Simulation summary

compound & system & theory & remark & result \\
\hline
isolated slab with 8 metal-atom layers built from bulk P21/c ZrO2 in the (-101) orientation & 3 HCl adsorbed on each surface per 35 Å² cell & r2SCAN+rVV10 & not checked against measurements; sensitive to the arrangement of H; the k-mesh can miss a band edge & ionisation energy (mean of both faces) 7.94 eV; mean of the top- and bottom-surface EAs 4.30 eV; computed E_gap (counting any surface states) 3.63 eV \\
a free-standing (101) film of 8 cation layers cut from polar orthorhombic (Pca21) Hf0.5Zr0.5O2 & polar axis c, Hf and Zr in alternate planes, with 1 H2O taken up on each face and 1 × (H⁺ taken off on the positive face and H⁺ added on the negative face) per 37 Å² cell & HSE06 on r2SCAN+rVV10 geometries & not checked against measurements; sensitive to the arrangement of H; the k-mesh can miss a band edge & IP of the P+ surface 6.95 eV; ionisation energy I of the surface with negative bound charge 7.21 eV; electron affinity (EA) on the face with positive polarisation charge 1.47 eV; electron affinity E_vac − E_C on the side with negative bound polarization charge 1.73 eV; computed E_gap (counting any surface states) 5.48 eV \\
a free-standing (110) film of 7 cation layers cut from polar orthorhombic (Pca21) HfO2 & polar axis c, bare & one-shot HSE06 on r2SCAN+rVV10 orbitals and geometries & this method missed its lab check; the k-mesh can miss a band edge & bulk-based ionization potential (IP) of the surface with higher E_vac 7.12 eV; bulk-referenced ionization potential on the side with the lower vacuum level 7.00 eV \\